Calculated properties

| Compound | System | Theory | Remark | Result |
|---|---|---|---|---|
| a-InGaZnO4 model prepared by cooling at 270 K/ps | O atom (bonded to 1 In, 1 Ga and 1 Zn; 2.89 Å from the defect) at an O vacancy (charge 0; the missing O was bonded to 1 In, 1 Ga and 1 Zn; nearest metals Ga at 1.6 Å, In at 2.4 Å, Zn at 2.5 Å, Zn at 2.8 Å and In at 3.0 Å) | LAK on r²SCAN geometries | such values missed their lab check; a learned potential made the glass; it may ionize in a larger cell | ¹⁷O quadrupole coupling constant (C_Q) 5.33 MHz |
| low quartz (silica) | substitutional Y impurity at the Si site (Y_Si), charge +1, spin 1, about C1 symmetry, nucleus: Y with 7 O at 1.99 to 2.74 Å, part of the defect, 3.24 Å from the atom with the most spin | DD-PBE0 on HSE06 geometries | a lower, rearranged state exists; the isotropic part lacks core polarization | ⁸⁹Y isotropic hyperfine coupling constant 3.33 MHz; ⁸⁹Y dipolar hyperfine coupling constant T (A∥ = A_iso + 2T) -0.09 MHz |